At the optB88-vdW level, WMoAl10 (No. 149) (+1.5% uniaxial strain along [1-100], other dimensions held) shows a DOS near EF (about ±0.4 eV) of 0.184 states/eV per atom.

According to LAK, HfZrTi2Ge4Si4 (No. 21) (-0.75% uniaxial strain along [010]) has a DOS near EF (about ±0.4 eV) of 0.315 states/eV per atom.

According to DFT (PBE), TaW2MoSi8 (No. 10) has a DOS near EF (about ±0.4 eV) of 0.238 states/eV per atom.

At the DFT (PBEsol) level, In4Ga2As3Sb3 (No. 38) (+2.25% shear strain between [100] and [010]) shows a DOS near EF (about ±0.4 eV) of 0.316 states/eV per atom, an elastic strain energy of 1.229 meV per atom and a tangential stress of 0.742 GPa.